Computed values

HISS gives KLiMgO2 (C2/m, no. 12) a calculated bandgap of 6.0 eV. r2SCAN meta-GGA gives the (1 1 0) surface of inverse Heusler CoFe2Ge (film thickness 4.0 Å) a calculated bandgap of 0.0 eV. r2SCAN meta-GGA predicts that the (1 0 1) surface of Al3NiRu2 (P4/mmm, no. 123) (film thickness 8.4 Å) has a calculated bandgap of 0.0 eV. HSE06 hybrid DFT gives NbRu5Ta2Ti2 (P4/mmm, no. 123) a calculated bandgap of 0.0 eV. HSE06 hybrid DFT predicts that the (11-20) surface of CoNi3Pd4 (P3m1, no. 156) (film thickness 6.6 Å) has a calculated bandgap of 0.0 eV. r2SCAN meta-GGA gives a (100)-oriented film of MoTa3W2 (thickness t ≈ 8 Å (ordered-cell indices), Co substitution at the outermost W sites) a calculated bandgap of 0.0 eV. HSE06 hybrid DFT gives the (11-20) surface of GePt2Y (P63/mmc, no. 194) (film thickness 10.8 Å) a calculated bandgap of 0.0 eV. DFT (PBEsol) gives AlNZr2 MAX phase a calculated bandgap of 0.0 eV. r2SCAN+SOC predicts that CY3 (R-3m, no. 166) has a calculated bandgap of 0.0 eV. SOGGA predicts that a (10-10) film of Sr2Zn6Ga3 (about 13 Å thick (on the ordered crystal's own axes), with In for the outermost Ga) has a calculated bandgap of 0.0 eV. B3LYP gives Si2N2O (Cmc21) a calculated bandgap of 6.9 eV. HLE17 gives AgF2H4Sb (I4/mmm, no. 139) a calculated bandgap of 0.0 eV. HSE06@PBE predicts that the (11-20) surface of MgPbSSe (P-6m2, no. 187) (film thickness 5.9 Å) has a calculated bandgap of 1.2 eV. DFT (PBEsol) gives the (1 1 0) surface of Al3Fe4Mn (P4/mmm, no. 123) (film thickness 4.0 Å) a calculated bandgap of 0.0 eV. HSEsol predicts that the (1 0 0) surface of NbPt2ScSn2 (Pmn21, no. 31) (film thickness 4.4 Å) has a calculated bandgap of 0.3 eV. HSE06 hybrid DFT gives CoPd2 (I4/mmm) a calculated bandgap of 0.0 eV.